When MnAsO4 in No. 62 is calculated with r2SCAN+U, the formation energy from the elements is -1.66 eV/atom.
We ran r2SCAN+rVV10 on NaPbZnCl5 in C2/c and found that its formation energy from the elements is -1.56 eV/atom.
We ran DFT (r2SCAN) on Rb2Mg3HgF12 in R-3m and found that its formation energy from the elements is -2.86 eV/atom.
We ran r2SCAN+U+rVV10 on NaBaCrCl6 in P312 and found that its formation energy from the elements is -2.02 eV/atom.
When La3Th2UN6 in No. 12 is calculated with DFT (r2SCAN), the formation energy from the elements is -1.67 eV/atom.
We ran DFT (r2SCAN) on VRu2Be in No. 123 and found that its formation energy from the elements is -0.41 eV/atom.
When YGaTe3 in No. 40 is calculated with r2SCAN+rVV10, the formation energy from the elements is -0.98 eV/atom.
When K2SeI6 in No. 87 is calculated with r2SCAN+rVV10, the formation energy from the elements is -0.75 eV/atom.